Calculated properties

| Formula | Symmetry | Theory | k (film, λ = 365 nm) | n (film, λ = 365 nm) |
|---|---|---|---|---|
| Gd2OSe2 | Pnma | r²SCAN with the gap of HSE06, with independent particles | 0.37 | 3.10 |
| L21 Co2HfSn | - | r²SCAN, with independent particles | 2.84 | 3.95 |
| orthorhombic CaZrO3 | - | r²SCAN with the gap of HSE06, with independent particles | 0.00 | 2.10 |
| Pr2NiSn6 | Amm2 | r²SCAN, with independent particles | 2.99 | 2.62 |
| K2BaMg2Pb5 | Immm | r²SCAN, with independent particles | 2.79 | 1.51 |
| Mg6NiTe2 | P-62m | r²SCAN+rVV10, with independent particles | 2.55 | 2.16 |
| Y8ZrN6 | R-3 | r²SCAN, with independent particles | 0.84 | 1.87 |
| Zr3BiN | Cmcm | r²SCAN, with independent particles | 2.17 | 2.85 |
| K3V3O8 | P-3m1 | r²SCAN+U with the gap of HSE06, with independent particles | 0.02 | 2.31 |
| K3LiIrO4 | C2/c | r²SCAN with the gap of HSE06, with independent particles | 0.08 | 2.07 |
| AgSnF6 | P-1 | r²SCAN with the gap of HSE06, with independent particles | 0.10 | 1.59 |
| Nb6Co16Si7 | Fm-3m | r²SCAN, with independent particles | 2.96 | 2.44 |
| MnFe2Co3 | P4/mmm | r²SCAN, with independent particles | 3.44 | 2.86 |
| BaNi10P6 | Cmce | r²SCAN, with independent particles | 1.91 | 2.15 |
| Ag2GeTeS2 | Imm2 | r²SCAN with the gap of HSE06, with independent particles | 0.69 | 2.99 |
| Mn2CoB2 | P4/mbm | r²SCAN, with independent particles | 2.76 | 2.47 |
| double perovskite Sr2CaReO6 | - | r²SCAN, with independent particles | 0.42 | 2.85 |
| ZrPd2 | I4/mmm | r²SCAN, with independent particles | 2.53 | 3.71 |
| Sc3HfN4 | Cmmm | r²SCAN, with independent particles | 0.85 | 2.79 |
| MgRhP | P63/mmc | r²SCAN+rVV10, with independent particles | 2.19 | 1.81 |
| CoCrO4 | Cmcm | r²SCAN with the gap of HSE06, with independent particles | 0.90 | 2.77 |
| Fe3Ir8 | C2/m | r²SCAN, with independent particles | 4.06 | 2.17 |
| Tl2Pt2O7 | Fd-3m | r²SCAN with the gap of HSE06, with independent particles | 0.53 | 4.00 |
| CaZrN2 | R-3m | r²SCAN with the gap of HSE06, with independent particles | 0.88 | 2.96 |
| Fe5Co4Ge | C2/m | r²SCAN, with independent particles | 3.17 | 2.59 |
| hexagonal Ni2Si | - | r²SCAN, with independent particles | 1.71 | 2.45 |
| Sc6Ga2N | Fm-3m | r²SCAN, with independent particles | 1.89 | 1.87 |
| LaCu3 | Pnma | r²SCAN, with independent particles | 2.61 | 2.10 |
| tetragonal Cu2CdGeSe4 | - | r²SCAN+rVV10 with the gap of HSE06, with independent particles | 0.84 | 2.94 |
| tetragonal Mn2Sb | P4/nmm | r²SCAN, with independent particles | 1.96 | 2.92 |
| tetragonal CoSe | P4/nmm | r²SCAN, with independent particles | 1.58 | 1.96 |
| Ba2Ag5Hg | Cmcm | r²SCAN+rVV10, with independent particles | 1.71 | 0.95 |